With r2SCAN, we obtain for Al2Mn3B2 (061) (Cmmm) (B-terminated, with Mn beneath) a mean tensile surface stress (τ_11 + τ_22)/2 of 1.5 N/m.
Calculations on Co incorporated on the C sublattice (Co_C) in Si2CN4 (Aea2) with r²SCAN with HSE06 band edges yield a number of unpaired electrons (q = 0) of 3, a number of unpaired electrons (q = -2) of 3 and a number of unpaired electrons (q = -3) of 2.
With r²SCAN+rVV10 with HSE06 band edges, we obtain for H at an interstitial site (H_i) in Al2MgSe4 (R-3m) (under the most favorable growth conditions for the defect) a defect formation enthalpy with the Fermi energy at midgap of 1.31 eV.
With r²SCAN+rVV10, we obtain for Ca5Sb2As2 (110) (Cmce) (terminated by a half-occupied layer of Ca, with Ca and Sb beneath, from the bulk band edges) an E_vac − E_VBM of 3.51 eV.
Calculations on Ag5YBa2S6 (10-1) (C2/m) (Ag-terminated, with Ag beneath, from the bulk band edges) with r2SCAN yield an electron affinity of 2.97 eV.
Calculations on Mg incorporated on the Y sublattice (Mg_Y) in YSbS3 (P2_1/m) (under the most favorable growth conditions for the defect) with r²SCAN+rVV10 with HSE06 band edges yield a defect formation enthalpy with the Fermi energy at midgap of 0.44 eV.
With r²SCAN with HSE06 band edges, we obtain for interstitial Cl in ZrO2 (Pca21) (remark: further charges may be stable) a PL FWHM (300 K, electron capture, initial charge 0) of 0.78 eV.
Calculations on In incorporated on the Hf sublattice adjacent to C incorporated on the O sublattice (In_Hf–C_O) in m-HfO2 with HSE06 yield a binding energy (isolated defects minus complex) for E_F at the CBM of -0.19 eV and a binding energy (isolated defects minus complex) for neutral defects of 3.23 eV.
Calculations on In incorporated on the Cd sublattice (In_Cd) in SnCdAg2S4 (Pc) with r²SCAN+rVV10 with HSE06 band edges yield a (0/+) level relative to the valence band maximum of 1.56 eV and a (0/+) level's depth below the conduction band minimum of 0.02 eV.
Calculations on SnZnAg2S4 (001) (I-4) (terminated by a half-occupied layer of AgZn, with 2 S beneath, from the bulk band edges) with r2SCAN yield an electron affinity of 3.92 eV.
With r²SCAN+U, we obtain for CoBa2O4 (001) (Pnma) (Ba-terminated, with 2 O beneath, from the bulk band edges) an electron affinity of 2.19 eV.
Calculations on PtMg2 (101) (I4/mcm) (Mg-terminated, with Pt beneath) with r2SCAN yield a mean tensile surface stress (τ_11 + τ_22)/2 of 0.7 N/m.
With DD-RSH-CAM, we obtain for the Se vacancy (V_Se) in RuBiSe (P2_1/c) a (2-/-) level relative to the valence band maximum of 0.41 eV and a (2-/-) level's depth below the conduction band minimum of 0.42 eV.
Calculations on CdAg2SiSe2S2 (100) (C2) (terminated by a half-occupied layer of Ag, with Se beneath, from the bulk band edges) with r2SCAN yield an E_vac − E_VBM of 5.14 eV.
Calculations on MoSr3O6 (10-1) (P2_1/c) (O-terminated, with O, O and Sr beneath, from the bulk band edges) with r2SCAN yield an E_vac − E_VBM of 5.87 eV.
Calculations on Eu on La's site in LaSbO4 (P21/c) with r²SCAN with HSE06 band edges yield a zero-phonon line for hole capture in charge state -1 of 3.53 eV, a relaxation energy for hole capture in charge state -1 of 0.60 eV, a mean phonon energy E_ph for capture of a hole by the -1 charge state of 69 meV, a HR factor S, lower limit (h⁺ capture, charge state -1) of 8.7, a classical hole capture barrier (q = -1) of 3.56 eV and a peak emission energy E_em for hole capture at charge -1 (if radiative) of 2.93 eV.
Calculations on F incorporated on the O sublattice (F_O) in Bi3TeO9B (P6_3) (Wyckoff position 6c at (0.21, 0.75, 0.34), growth conditions giving the defect its lowest formation energy) with r²SCAN with HSE06 band edges yield a defect formation energy of the +1 charge state for E_F at the valence band edge of -1.46 eV, a defect formation energy of the 0 charge state for E_F at the valence band edge of 1.49 eV and a defect formation energy of the -1 charge state for E_F at the valence band edge of 3.68 eV.
Calculations on the (10-11) surface of CaZnGe (P-6m2) (ending in half a plane of Zn over Ca and 2 Ge and, on the other side, ending in half a plane of Zn over Ca and ZnGe) with r2SCAN yield a mean E_surf of 1.08 J/m² and a directionally averaged mean tensile surface stress f of 0.2 N/m.
With HSE06, we obtain for Al incorporated on the Zn sublattice (Al_Zn) in ordered ZnSe0.25S0.75 (P-43m) a (0/+) level relative to the valence band maximum of 3.03 eV and a (0/+) level's depth below the conduction band minimum of 0.03 eV.
Calculations on a random alloy of Ni0.667Mg0.333Ta2O6 (P4_2/mnm) with r²SCAN+U yield a formation energy from the elements of -2.94 eV atom⁻¹.
With r2SCAN, we obtain for ordered GeTe0.2Se0.8 (510) (C2/m) (Ge5TeSe4-terminated, with Ge5TeSe4 beneath) a mean tensile surface stress (τ_11 + τ_22)/2 of -0.8 N/m.
With r²SCAN with HSE06 band edges, we obtain for Eu incorporated on the Hg sublattice (Eu_Hg) in ZnHg2S3 (Cmc2_1) (under the most favorable growth conditions for the defect) a defect formation enthalpy with the Fermi energy at midgap of 0.78 eV.
Calculations on the Si vacancy (V_Si) in ordered CdGe0.5Si0.5P2 (I-4) (under the most favorable growth conditions for the defect) with r²SCAN with HSE06 band edges yield a defect formation enthalpy with the Fermi energy at midgap of 1.75 eV.
Calculations on F incorporated on the O sublattice (F_O) in wadsleyite (Mg2SiO4) (Imma) (4e Wyckoff site, (x, y, z) = (0, 0.25, 0.78)) with HSE06 yield a (0/+) level relative to the valence band maximum of 6.54 eV and a (0/+) level's depth below the conduction band minimum of 0.10 eV.
With HSE06, we obtain for interstitial Ga diffusion in bixbyite Sc2O3 (triply positive) a three-dimensional migration energy of 1.48 eV.
With r2SCAN, we obtain for the (100) surface of Sr2ZnWO6 (I4/m) (ending in O over O) a calculated surface gap of 2.96 eV.
With r²SCAN+U, we obtain for 9R-MnBaO3 (01-12) (R-3m) (terminated by a half-occupied layer of O, with Ba beneath) an occupied surface-state energy relative to the VBM of 0.32 eV, an unoccupied surface-state depth (E_c − E_ss) of 0.30 eV and a mean tensile surface stress (τ_11 + τ_22)/2 of 0.6 N/m.
Calculations on In incorporated on the Ge sublattice (In_Ge) in Al6Ge5 (R-3c) (Wyckoff position 12c at (0, 0, 0.14), growth conditions giving the defect its lowest formation energy) with r²SCAN with HSE06 band edges yield a defect formation enthalpy with the Fermi energy at midgap of 0.91 eV.
Calculations on Ge vacancy in KGeH3 (P21/m) (in equilibrium with the phases into which the crystal would decompose) with r²SCAN with HSE06 band edges yield a defect formation energy of the +2 charge state for E_F at the valence band edge of -1.50 eV, a defect formation energy of the +1 charge state for E_F at the valence band edge of -0.07 eV, a defect formation energy of the 0 charge state for E_F at the valence band edge of 0.78 eV and a defect formation energy of the -2 charge state for E_F at the valence band edge of 7.05 eV.
With r2SCAN, we obtain for a self-trapped electron in scheelite NbLaO4 a polaron self-trapping energy of 0.74 eV, a level depth from the CBM (E_CBM − E) of 1.70 eV, a distortion energy E_dist of 0.96 eV and a hopping energy barrier E_hop of 0.30 eV.
Calculations on antisite Bi on the Sc sublattice (Bi_Sc) in ScBiO3 (R3c) with HSE06 yield a (0/2+) level relative to the valence band maximum of 1.63 eV and a (0/2+) level's depth below the conduction band minimum of 2.65 eV.
With r2SCAN, we obtain for the (001) surface of Sr2Cu2ZnO2S2 (I4/mmm) (ending in half a plane of Cu over S) a mean tensile surface stress (τ_11 + τ_22)/2 of -0.9 N/m.